MoCl4 on Cl/Mo(110) at an Cl precoverage of 8.0 atoms/nm², 1.12 nm² surface supercell; r2SCAN+rVV10//rev-vdW-DF2 (remark: the same calculation in rev-vdW-DF2 missed its lab check on clean surfaces; the layer rearranges into a higher form than its reference, and a lower one may exist; an adsorbed state may be short-lived; it may split as it lands); shift in adsorption energy vs. the clean surface (positive if weaker) 5.38 eV
SiH3 adsorbate on Ru(0001) precovered with acetylacetonate (acac) at an areal density of 1.9 nm⁻², 1.59 nm² cell, acac: acetylacetonate; RPBE//rev-vdW-DF2 (remark: the same calculation in rev-vdW-DF2 missed its lab check on clean surfaces; a bond is so stretched that an adsorbate may be little more than its pieces; the clean surface's cell may differ in width); shift in adsorption energy vs. the clean surface (positive if weaker) 0.45 eV